rev-vdW-DF2 predicts that MoBr4* → MoBr3* + Br* on the Si-terminated Mo5Si3(110) surface (remark: this method puts whole depositions too far uphill) has a reaction energy (each species adsorbed separately) of -2.21 eV.